First-principles data

ordered Mg₂Si₀.₅Ge₀.₅(11-20) [#166], 9.0 Å thick film by DFT-LDA (remark: doubtful: it includes the strain energy of another functional's geometry) → surface energy 0.9 J/m²
ZrSeTe [#156], 2D form, 1 ML by DFT-LDA → work function 5.1 eV
Li₃Ga₂ [#166] by r2SCAN+D3(BJ) → density of states within about 0.2 eV of the Fermi level 0.174 states/eV per atom
IrNiGe₂ [#31] by SevenNet-l3i5 (machine-learned potential) → shear modulus (Hill average) 38.78 GPa, Young's modulus (Hill average) 107.2 GPa